Computed values

With r²SCAN with HSE06 band edges, we obtain for a vacancy on the Sc sublattice in ScInO3 (R-3, no. 148) (remark: further charges may be stable) a ZPL energy for electron capture by the -2 charge state of 2.90 eV, a structural relaxation energy after a defect of charge -2 captures an electron of 1.06 eV, a mean phonon energy ħω for electron capture at q = -2 of 53 meV, a lower bound on the Huang–Rhys factor S for electron capture in charge state -2 of 20.2, a configuration-coordinate crossing-point barrier for electron capture by the -2 charge state of 0.79 eV and a photoluminescence peak energy for radiative recombination of a conduction-band electron with the defect in charge state -2 of 1.84 eV.